Simulation summary

Q: What does PBE give for niobium disilicide (Fm-3m, No. 225) (remark: doubtful)?
A: The DOS within ~0.2 eV of EF is 0.857 states/eV per atom.

Q: What does LDA+SOC give for NbTi2S6 (P-3m1, No. 164) (at 3 GPa)?
A: The DOS within ~0.2 eV of EF is 0.379 states/eV per atom.

Q: What does PBE give for HfReS2Se2 (P-6m2, No. 187) (+1.2% biaxial strain in the (0001) plane)?
A: The DOS within ~0.2 eV of EF is 0.381 states/eV per atom.

Q: What does LDA (VWN) give for HfZr2CN2 (I4mm, No. 107)?
A: The DOS within ~0.2 eV of EF is 0.267 states/eV per atom.